A surface O atom (bonded to H and Si, and to La of the adsorbate; 0.1 Å above the adsorbate-free surface's top heavy atom) beside intact adsorbed LaCp3 on α-cristobalite SiO$_{2}$ (101) with silanol number α$_{OH}$ = 4.9 nm⁻² (single silanols) (surface concentration Γ = 0.61 nm⁻²) was studied in HSE06 ΔSCF on r2SCAN+rVV10 geometries (remark: its lab check passed, but had no case like this), where its O 1s BE (vs. E$_{vac}$ of the adsorbate-free surface, one-point calibration to experiment) equals 538.74 eV and its O 1s core-level shift with respect to the substrate line equals 0.79 eV.